Calculated properties

Cu1 Hf2 V3 (R-3m) by revTPSS -> N(E) within ~0.2 eV of E_F 1.101 states/eV per atom
Li2 Na2 S1 Se1 (P4mm) by PET-OMat-S (machine-learned potential) -> average volume per atom 19 A^3/atom
Sn2Ge3S2Te3 (Cm) by PBEsol -> hole effective mass m_h* harmonically averaged over directions 0.066 m₀, G_H 23.32 GPa, VRH-averaged elastic modulus E 59.25 GPa, Poisson's ratio (Voigt–Reuss–Hill average) 0.271, longitudinal acoustic velocity (polycrystalline average) 3.536 km s⁻¹
La2 Pt1 Si3 (Imm2) by HISS -> average volume per atom 22 A^3/atom
wurtzite BeS (P63mc) by HSE06 -> calculated smallest valence-to-conduction band gap at the same k-point 6.241 eV
Cd1 Sb2 (Pna21) by LDA -> calculated smallest valence-to-conduction band gap at the same k-point 0.620 eV
Ge1 Si4 Sn1 (P3m1), at 4 GPa by r2SCAN -> calculated E_g 0.2 eV
Co5 Ir3 Nb4 (P2/m) by PET-OMat-S (machine-learned potential) -> maximum zone-centre vibrational frequency of the computational cell 339.0 1/cm
Hg1 I6 Rh1 Tl1 (P312) by revPBE0 (remark: without LO-TO splitting) -> highest Γ-point phonon frequency 201 1/cm
Hf1 Li1 Rh1 Sn1 (F-43m) by SCAN -> hole effective mass m_h* harmonically averaged over directions 0.568 m₀
CsRbK2BeAs2 (R3m) by B1WC -> calculated smallest valence-to-conduction band gap at the same k-point 1.709 eV
Cd1 F6 Ir1 (R-3) by SevenNet-l3i5 (machine-learned potential) -> average volume per atom 16 A^3/atom
Hg2 Mg2 S1 Se1 Te2 (Amm2) by HSE06 -> average volume per atom 30 A^3/atom
Ag2 Au1 (I4/mmm) by PET-OMat-S (machine-learned potential) (remark: without LO-TO splitting) -> highest Γ-point phonon frequency 144 1/cm
S2 Te1 (R-3m), -2% biaxial strain in the (0001) plane by r2SCAN+D3(BJ) -> calculated smallest valence-to-conduction band gap at the same k-point 0.729 eV
Al2 Sr1 Y1 (Fm-3m) by PET-OMat-S (machine-learned potential) -> average volume per atom 27 A^3/atom
Al1 Nb1 W10 (P-1) by r2SCAN (remark: without LO-TO splitting) -> highest Γ-point phonon frequency 320 1/cm
C2 Ti1 V3 (P3m1), on the lattice of TiTa3C2 by PBEsol+SOC -> calculated E_g 0.0 eV
Ag4 Cl5 Na1 (I4/mmm), -0.75% uniaxial strain along [001] by PBEsol -> min. optical phonon freq. at Γ (imag. as negative) 20.19 1/cm
Li1 Ni1 O2 (P21/c) by BEEF-vdW -> net spin moment 0.2 Bohr magnetons per atom
C1 Co1 Pt1 Y2 (P4/mmm) by optB88-vdW -> average volume per atom 18 A^3/atom
Re1 S3 Se1 W1 (P3m1) by rVV10 -> K_0 52 GPa
Ag1 La3 O6 (P2/m) by PBEsol -> K_0 121 GPa
Cd1 S1 Se5 Zn5 (Cm) by PBEsol (remark: doubtful) -> total (electronic + ionic) dielectric constant 10
Ni2 W1 (Cmcm) by HISS -> min. optical phonon freq. at Γ (imag. as negative) 119.7 1/cm
Cu4 Pd1 Sr1 (P-6m2) by PET-OMat-S (machine-learned potential) -> G_H 36.02 GPa, VRH-averaged elastic modulus E 94.96 GPa, elastic modulus C11 120.2 GPa, elastic modulus C12 59.83 GPa, elastic modulus C13 67.07 GPa, elastic modulus C33 165.9 GPa
TaNi5 (Cmmm) by r2SCAN+rVV10 -> ΔE_f -0.2 eV/atom
IrRh3 (Pmmm) by r2SCAN+SOC -> N(E) within ~0.2 eV of E_F 1.178 states/eV per atom, mean Fermi speed 4.307 10⁵ m/s
As2 Mg1 (I4122), at 2 GPa by PBEsol -> calculated smallest valence-to-conduction band gap at the same k-point 0.734 eV
Mn1 Ti2 V2 (I4/mmm) by HSE12s -> N(E) within ~0.4 eV of E_F 0.515 states/eV per atom
Ni1 Sn4 (I4/mmm) by r2SCAN -> N(E) within ~0.2 eV of E_F 0.458 states/eV per atom
Ba1 Ca1 Cu2 P2 (P-3m1) by r2SCAN -> average volume per atom 21 A^3/atom